First-principles data

Crystal	Space group	System	Theory	Remark	Isotropic ⁹¹Zr HFCC [MHz]
monoclinic O2Zr	#14	Cl_O-Nb_Zr pair, charge -1, spin 1/2, on the O site with 3 Zr at a mean 2.09 Å, about C1 symmetry, nucleus: Zr with 7 O at 2.06 to 2.30 Å, 3.4 Å from the atom with the most spin	r2SCAN on HSE06 geometries	hardly checked against measurements for such a metal; the isotropic part is numerically unsure by about 3 MHz; the isotropic part lacks core polarization; in a test radical the isotropic part was over 25% off the all-electron value	-4.83
HfO4Zr	#7	Al_Zr-N_O pair, polar orthorhombic phase, Hf and Zr in alternate (001) planes, charge +3, spin 1/2, on the O site with 1 Hf and 2 Zr at a mean 2.11 Å, about C1 symmetry, nucleus: Zr with 7 O at 2.09 to 2.30 Å, 3.01 Å from the atom with the most spin	HSE06 hybrid DFT	the isotropic part is numerically unsure by about 3 MHz; the isotropic part lacks core polarization	-3.74